At the r²SCAN+rVV10 level, spinel CuZr2S4 shows a net magnetization of 0.00 μ_B/atom.

According to r²SCAN, from the Fermi surface, Tb2Co2Ni15 [R-3m] has a ⟨ωp⟩ of 3.09 eV.

At the DFT (r2SCAN) level, Ag16Cd7NiSi8O32 [C2] (remark: the magnetic order is undecided) shows a net magnetization of 0.03 μ_B/atom.

At the r²SCAN+rVV10 level, InSbTe3 [R3m] shows a formation energy of -0.26 eV atom⁻¹.

According to DFT (r2SCAN), Sc4Al3C6 [P6_3/mmc] has an elastic shear modulus of 98 GPa and a Young's modulus of 245 GPa.

At the HSE06, as a correction to r²SCAN+rVV10 level, CdAsP (010) [I2_12_12_1] (remark: from the mean of two faces 0.3 eV apart; about 1.2 eV less on a face of like energy) shows an IP (HSE06) of 5.76 eV and an E_vac − E_CBM (HSE06, most stable face) of 4.56 eV.

At the derived from a search for surface states (r²SCAN+rVV10) level, AgCdAlTe3 [C222_1] (remark: may differ on a face or cut of like energy) shows a surface-to-bulk band gap ratio (semilocal DFT) of 100 %.

At the r²SCAN+rVV10 level, Nb5Te4 [I4/m] shows a mass density of 8.23 g/cc, a ΔE vs. competing phases of 3 meV atom⁻¹, a cohesive energy per atom of 5.34 eV atom⁻¹ and a D(EF) of 0.55 per eV per atom.

At the r²SCAN+rVV10 level, monoclinic arsenic triselenide shows a mass density of 4.91 g/cc, a ΔE vs. competing phases of -34 meV atom⁻¹ and a cohesive energy per atom of 2.97 eV atom⁻¹. Measurements on it find a density of 4.85 g/cm³ (monoclinic, single crystal, 293 K). Measurements on As2Se3 (phase not stated) find a cohesive energy of 2.93 eV per atom (heats of formation).

According to r²SCAN0, Ca24Mg7SnO32 [Fmmm] has a formation energy of -3.00 eV atom⁻¹.

At the r²SCAN+rVV10 level, LaC2IO6 [C2/c] shows an elastic shear modulus of 24 GPa and a Young's modulus of 64 GPa.

According to the study of a defect (r²SCAN+rVV10, against HSE06's band edges), O-site P in fluoranil [P2_1/c] has a formation energy of the defect with the Fermi level at mid-gap, under growth conditions that favour it of 5.85 eV.

At the DFT (r2SCAN) level, Ca2MgZn [Cmcm] shows a mass density of 2.53 g/cc, a ΔE vs. competing phases of 11 meV atom⁻¹, a cohesive energy per atom of 2.01 eV atom⁻¹ and a D(EF) of 0.71 per eV per atom.

At the DFT (r2SCAN) level, Ca2LaO2(AsO4) [Cmc21] (no spin) shows a formation energy of -2.88 eV atom⁻¹.

At the r²SCAN+rVV10 level, CdGa2Cl8 [Pc] shows a net magnetization of 0.00 μ_B/atom.

According to DFT (r2SCAN), Ca3Ag3In8 (100) [Immm] has a work function Φ of 3.92 eV.